Computed values

compound, method, valence offset (film less substrate) [eV], conduction offset (film less substrate) [eV]
AgGaSe2(103)/4H SiC(10-10) heterojunction, r2SCAN+rVV10 with HSE06 band edges, 1.05, -0.703
CuGaSe2(110)/CaTiO3(001) heterojunction, r2SCAN+rVV10 with HSE06 band edges, 3.05, 0.488